DFT results

* amorphous In-Ga-Zn oxide (In:Ga:Zn = 1:1:4), O atom (bonded to 1 In, 1 Ga and 1 Zn; 3.35 Å from the defect) at an O vacancy (charge 0; the missing O was bonded to 1 In, 1 Ga and 2 Zn; nearest metals Ga at 1.6 Å, Zn at 1.7 Å, In at 2.1 Å, Zn at 2.6 Å and Ga at 3.3 Å): LAK on r2SCAN geometries (remark: such values missed their lab check; a learned potential made the glass) ¹⁷O C_Q 4.67 MHz
* amorphous Ga₂O₃, O atom (bonded to 3 Ga; 3.85 Å from the defect) at an O vacancy holding one H (charge -1; as H on metal; the missing O was bonded to 3 Ga; nearest metals Ga at 1.7 Å, Ga at 1.7 Å, Ga at 2.0 Å, Ga at 3.3 Å and Ga at 3.3 Å): HSE06 on r2SCAN geometries (remark: such values missed their lab check; a learned potential made the glass; metals trap two of the electrons) ¹⁷O C_Q 5.48 MHz
* non-crystalline In–Ga–Zn oxide with [In]:[Ga]:[Zn] = 3:2:1, O atom (bonded to 2 In and 1 Ga at 1.84 to 2.22 Å), defect-free, melt-quenched sample 6: LAK on r2SCAN geometries (remark: such values missed their lab check; a learned potential made the glass) ¹⁷O C_Q 5.15 MHz
* non-crystalline In–Ga–Zn oxide with [In]:[Ga]:[Zn] = 3:1:1, O atom (bonded to 3 In and 1 Zn; 2.65 Å from the defect) at an O vacancy with one H 2.9 Å away (charge -1; as H on metal; the missing O was bonded to 2 In, 1 Ga and 1 Zn; the metals nearest to the vacant site are Ga at 1.4 Å, In at 2.0 Å, In at 2.2 Å, Zn at 2.4 Å and Ga at 3.2 Å): DFT (r2SCAN) (remark: such values missed their lab check; a learned potential made the glass; the structure isn't a minimum in HSE06; it may ionize in a larger cell; metals trap two of the electrons, and in HSE06 such forms are almost never as stable as charge +1) ¹⁷O C_Q -2.45 MHz, electric-field-gradient (EFG) asymmetry η 0.68
* amorphous In-Zn oxide (In:Zn = 2:1), O atom (bonded to 2 In and 1 Zn at 1.89 to 2.16 Å), defect-free, quenched sample 4: r2SCAN with semicore states (remark: such values missed their lab check; a learned potential made the glass) ¹⁷O C_Q 3.42 MHz
* amorphous gallium zinc oxide with an atomic Ga:Zn ratio of 1:2, O atom (bonded to 2 Ga and 2 Zn; 3.12 Å from the defect) at an O vacancy (charge 0; the missing O was bonded to 2 Ga and 2 Zn; nearest metals Ga at 1.5 Å, Zn at 1.5 Å, Ga at 1.9 Å, Zn at 2.9 Å and Ga at 3.5 Å): DFT (r2SCAN) (remark: such values missed their lab check; a learned potential made the glass) ¹⁷O C_Q -2.10 MHz, electric-field-gradient (EFG) asymmetry η 0.73
* amorphous gallium zinc oxide with an atomic Ga:Zn ratio of 1:5, O atom (bonded to 4 Zn; 3.34 Å from the defect) at an O vacancy holding two H (charge 0; as two H on metals; the missing O was bonded to 4 Zn; nearest metals Zn at 1.6 Å, Zn at 2.1 Å, Zn at 2.1 Å, Zn at 2.7 Å and Zn at 3.5 Å): HSE06 on r2SCAN geometries (remark: such values missed their lab check; a learned potential made the glass; includes a lasting rearrangement of the glass) ¹⁷O C_Q -1.86 MHz
* amorphous indium zinc oxide with an atomic In:Zn ratio of 5:1, O atom (bonded to 4 In; 3.09 Å from the defect) at interstitial H (charge -1; as a hydroxyl; nearest metals In at 2.5 Å, In at 2.6 Å, In at 2.6 Å, In at 2.8 Å and In at 2.9 Å): DFT (r2SCAN) (remark: such values missed their lab check; a learned potential made the glass; it may ionize in a larger cell; metals trap two of the electrons, and in HSE06 such forms are almost never as stable as charge +1) ¹⁷O C_Q 2.97 MHz, electric-field-gradient (EFG) asymmetry η 0.39
* amorphous gallium zinc oxide with an atomic Ga:Zn ratio of 2:1, O atom (bonded to 2 Ga and 1 Zn; 3.65 Å from the defect) at interstitial H (charge -1; as a hydroxyl; nearest metals Zn at 2.3 Å, Ga at 2.4 Å, Ga at 2.5 Å, Ga at 2.7 Å and Ga at 2.8 Å): LAK on r2SCAN geometries (remark: such values missed their lab check; a learned potential made the glass; metals trap two of the electrons; includes a lasting rearrangement of the glass) ¹⁷O C_Q 5.11 MHz
* a-InGaZnO₄ at a low density of 5.24 g/cm³, O atom (bonded to 3 In and 1 Zn; 3.53 Å from the defect) at an O vacancy holding two H (charge 0; as two H on metals; the missing O was bonded to 1 In, 1 Ga and 1 Zn; nearest metals Ga at 1.7 Å, Zn at 2.0 Å, In at 2.6 Å, Zn at 3.0 Å and In at 3.6 Å): LAK on r2SCAN geometries (remark: such values missed their lab check; a learned potential made the glass; includes a lasting rearrangement of the glass) ¹⁷O C_Q -2.27 MHz
* amorphous indium gallium oxide with an atomic In:Ga ratio of 2:1, O atom (bonded to 3 In and 1 Ga; 3.85 Å from the defect) at interstitial H (charge -1; as a hydroxyl; nearest metals In at 2.5 Å, Ga at 2.7 Å, In at 2.8 Å, In at 2.8 Å and Ga at 2.9 Å): LAK on r2SCAN geometries (remark: such values missed their lab check; a learned potential made the glass; it may ionize in a larger cell; metals trap two of the electrons, and in HSE06 such forms are almost never as stable as charge +1; includes a lasting rearrangement of the glass) ¹⁷O C_Q 4.56 MHz
* amorphous In-Ga-Zn oxide (In:Ga:Zn = 4:1:1), O atom (bonded to 2 In and 1 Zn; 3.28 Å from the defect) at an O vacancy holding one H (charge +1; as H on metal; the missing O was bonded to 3 In; nearest metals In at 2.1 Å, In at 2.3 Å, In at 2.5 Å, In at 3.1 Å and In at 3.2 Å): DFT (r2SCAN) (remark: such values missed their lab check; a learned potential made the glass) ¹⁷O C_Q 4.30 MHz, electric-field-gradient (EFG) asymmetry η 0.46
* non-crystalline In–Ga–Zn oxide with [In]:[Ga]:[Zn] = 5:1:6, O atom (bonded to 1 Ga and 2 Zn; 3.20 Å from the defect) at interstitial H (charge +1; as a hydroxyl; nearest metals Ga at 2.6 Å, In at 2.7 Å, In at 2.8 Å, In at 2.9 Å and Zn at 3.3 Å): LAK on r2SCAN geometries (remark: such values missed their lab check; a learned potential made the glass) ¹⁷O C_Q 4.86 MHz
* amorphous In-Ga-Zn oxide (In:Ga:Zn = 1:3:6), O atom (bonded to 1 In and 3 Zn; 3.86 Å from the defect) at interstitial H (charge +1; as a hydroxyl; nearest metals Zn at 2.3 Å, Zn at 2.4 Å, Zn at 2.5 Å, Ga at 2.8 Å and Zn at 2.8 Å): DFT (r2SCAN) (remark: such values missed their lab check; a learned potential made the glass) ¹⁷O C_Q -1.65 MHz, electric-field-gradient (EFG) asymmetry η 0.49
* non-crystalline In–Ga–Zn oxide with [In]:[Ga]:[Zn] = 10:1:1, O atom (of a hydroxyl; neighbours In at 2.15 Å (which has 5 O), In at 2.16 Å (5 O), In at 2.33 Å (6 O); H at 0.968 Å; 0.97 Å from the defect) at interstitial H (charge +1; as a hydroxyl; nearest metals In at 2.7 Å, In at 2.7 Å, In at 2.9 Å, Zn at 3.1 Å and In at 3.1 Å): LAK on r2SCAN geometries (remark: such values missed their lab check; a learned potential made the glass) ¹⁷O C_Q -7.28 MHz, electric-field-gradient (EFG) asymmetry η 0.60
* amorphous indium gallium oxide with an atomic In:Ga ratio of 1:5, O atom (bonded to 1 In and 2 Ga; 3.79 Å from the defect) at an O vacancy (charge 0; the missing O was bonded to 1 In and 2 Ga; nearest metals Ga at 1.3 Å, Ga at 1.8 Å, In at 2.4 Å, Ga at 3.3 Å and Ga at 3.6 Å): HSE06 on r2SCAN geometries (remark: such values missed their lab check; a learned potential made the glass) ¹⁷O C_Q 5.88 MHz
* non-crystalline In–Ga–Zn oxide with [In]:[Ga]:[Zn] = 2:3:1, O atom (bonded to 1 In and 2 Ga at 1.83 to 2.09 Å), defect-free, melt-quenched sample 5: r2SCAN with semicore states (remark: such values missed their lab check; a learned potential made the glass) ¹⁷O C_Q 4.71 MHz
* amorphous gallium zinc oxide with an atomic Ga:Zn ratio of 5:1, O atom (bonded to 2 Ga and 2 Zn at 1.96 to 2.07 Å), defect-free, melt-quenched sample 4: r2SCAN with semicore states (remark: such values missed their lab check; a learned potential made the glass; the sign means little, as η is near 1) ¹⁷O C_Q -1.92 MHz
* amorphous indium gallium oxide with an atomic In:Ga ratio of 1:2, O atom (bonded to 3 Ga; 2.82 Å from the defect) at an O vacancy with one H 4.3 Å away (charge +1; as H on metal; the missing O was bonded to 1 In and 2 Ga; the metals nearest to the vacant site are Ga at 1.9 Å, In at 2.0 Å, Ga at 2.3 Å, In at 2.9 Å and Ga at 3.5 Å): DFT (r2SCAN) (remark: such values missed their lab check; a learned potential made the glass) ¹⁷O C_Q 6.55 MHz, electric-field-gradient (EFG) asymmetry η 0.36
* non-crystalline In–Ga–Zn oxide with [In]:[Ga]:[Zn] = 1:4:1, O atom (bonded to 2 Ga and 1 Zn at 1.87 to 1.96 Å), defect-free, melt-quenched sample 7: r2SCAN with semicore states (remark: such values missed their lab check; a learned potential made the glass) ¹⁷O C_Q 2.78 MHz
* non-crystalline In–Ga–Zn oxide with [In]:[Ga]:[Zn] = 3:1:2, O atom (bonded to 1 In, 1 Ga and 1 Zn; 1.72 Å from the defect) at an O vacancy holding two H (charge +2; as one H on metal and a hydroxyl; the missing O was bonded to 1 In and 2 Zn; nearest metals Zn at 1.9 Å, Zn at 2.0 Å, In at 2.1 Å, In at 3.3 Å and Ga at 3.4 Å): DFT (r2SCAN) (remark: such values missed their lab check; a learned potential made the glass; the sign means little, as η is near 1) ¹⁷O C_Q 4.12 MHz, electric-field-gradient (EFG) asymmetry η 0.95
* amorphous indium zinc oxide with an atomic In:Zn ratio of 1:1, O atom (bonded to 3 In and 1 Zn; 3.26 Å from the defect) at an O vacancy holding one H (charge -1; as H on metal; the missing O was bonded to 1 In and 2 Zn; nearest metals Zn at 1.8 Å, In at 2.4 Å, Zn at 2.4 Å, In at 3.4 Å and Zn at 3.7 Å): DFT (r2SCAN) (remark: such values missed their lab check; a learned potential made the glass; it may ionize in a larger cell; metals trap two of the electrons, and in HSE06 such forms are almost never as stable as charge +1; the sign means little, as η is near 1) ¹⁷O C_Q 2.64 MHz, electric-field-gradient (EFG) asymmetry η 0.95
* amorphous In-Ga-Zn oxide (In:Ga:Zn = 1:2:1), O atom (bonded to 2 Ga and 1 Zn; 2.95 Å from the defect) at interstitial H (charge +1; as a hydroxyl; nearest metals Ga at 2.5 Å, In at 2.7 Å, In at 3.0 Å, Zn at 3.0 Å and Ga at 3.1 Å): DFT (r2SCAN) (remark: such values missed their lab check; a learned potential made the glass) ¹⁷O C_Q 4.89 MHz, electric-field-gradient (EFG) asymmetry η 0.89
* amorphous indium gallium oxide with an atomic In:Ga ratio of 1:1, O atom (bonded to 4 In; 3.54 Å from the defect) at interstitial H (charge +1; as a hydroxyl; nearest metals Ga at 2.4 Å, In at 2.6 Å, In at 2.6 Å, In at 2.7 Å and In at 2.9 Å): LAK on r2SCAN geometries (remark: such values missed their lab check; a learned potential made the glass) ¹⁷O C_Q 1.52 MHz
* amorphous indium zinc oxide with an atomic In:Zn ratio of 1:5, O atom (bonded to 1 In and 3 Zn; to 2 In and 2 Zn without the defect; 2.80 Å from the defect) at an O vacancy holding one H (charge -1; as H on metal; the missing O was bonded to 2 In and 1 Zn; nearest metals In at 1.7 Å, Zn at 1.8 Å, In at 2.6 Å, Zn at 2.8 Å and In at 3.0 Å): LAK on r2SCAN geometries (remark: such values missed their lab check; a learned potential made the glass; it may ionize in a larger cell; metals trap two of the electrons, and in HSE06 such forms are almost never as stable as charge +1) ¹⁷O C_Q 2.15 MHz
* amorphous gallium zinc oxide with an atomic Ga:Zn ratio of 1:1, O atom (bonded to 1 Ga and 2 Zn; 3.38 Å from the defect) at interstitial H (charge -1; as a hydroxyl; nearest metals Zn at 2.2 Å, Zn at 2.4 Å, Ga at 2.5 Å, Ga at 3.0 Å and Ga at 3.0 Å): LAK on r2SCAN geometries (remark: such values missed their lab check; a learned potential made the glass; metals trap two of the electrons; includes a lasting rearrangement of the glass) ¹⁷O C_Q 4.50 MHz
* non-crystalline In–Ga–Zn oxide with [In]:[Ga]:[Zn] = 1:1:2, O atom (bonded to 1 In and 3 Zn at 1.91 to 2.19 Å), defect-free, melt-quenched sample 8: r2SCAN with semicore states (remark: such values missed their lab check; a learned potential made the glass) ¹⁷O C_Q 1.19 MHz
* non-crystalline In–Ga–Zn oxide with [In]:[Ga]:[Zn] = 2:1:2, O atom (bonded to 1 Ga and 3 Zn at 1.90 to 2.05 Å), defect-free, melt-quenched sample 5: LAK on r2SCAN geometries (remark: such values missed their lab check; a learned potential made the glass) ¹⁷O C_Q 2.94 MHz
* amorphous In-Zn oxide (In:Zn = 1:3), O atom (bonded to 1 In and 3 Zn; 3.22 Å from the defect) at interstitial H (charge -1; as a hydroxyl; nearest metals Zn at 2.2 Å, Zn at 2.4 Å, Zn at 2.5 Å, Zn at 2.5 Å and Zn at 2.6 Å): DFT (r2SCAN) (remark: such values missed their lab check; a learned potential made the glass; it may ionize in a larger cell; metals trap two of the electrons, and in HSE06 such forms are almost never as stable as charge +1) ¹⁷O C_Q -1.61 MHz, electric-field-gradient (EFG) asymmetry η 0.53
* amorphous indium zinc oxide with an atomic In:Zn ratio of 1:2, O atom (bonded to 4 Zn; 3.06 Å from the defect) at an O vacancy holding two H (charge 0; as two H on metals; the missing O was bonded to 1 In and 3 Zn; nearest metals Zn at 1.9 Å, Zn at 2.0 Å, In at 2.1 Å, Zn at 2.7 Å and Zn at 2.9 Å): LAK on r2SCAN geometries (remark: such values missed their lab check; a learned potential made the glass) ¹⁷O C_Q -2.58 MHz
* non-crystalline In–Ga–Zn oxide with [In]:[Ga]:[Zn] = 1:3:2, O atom (bonded to 2 Ga and 2 Zn; 3.43 Å from the defect) at interstitial H (charge -1; as a hydroxyl; nearest metals Zn at 2.4 Å, Ga at 2.4 Å, In at 2.7 Å, Zn at 2.8 Å and Zn at 2.8 Å): LAK on r2SCAN geometries (remark: such values missed their lab check; a learned potential made the glass; metals trap two of the electrons, and in HSE06 such forms are almost never as stable as charge +1; the sign means little, as η is near 1) ¹⁷O C_Q 1.77 MHz
* amorphous indium gallium oxide with an atomic In:Ga ratio of 3:1, O atom (bonded to 3 In and 1 Ga; to 2 In and 1 Ga without the defect; 3.21 Å from the defect) at an O vacancy with one H 3.7 Å away (charge -1; as H on metal; the missing O was bonded to 2 In and 1 Ga; the metals nearest to the vacant site are In at 2.0 Å, In at 2.0 Å, In at 3.4 Å, In at 3.4 Å and In at 3.5 Å): LAK on r2SCAN geometries (remark: such values missed their lab check; a learned potential made the glass; metals trap two of the electrons, and in HSE06 such forms are almost never as stable as charge +1) ¹⁷O C_Q -2.48 MHz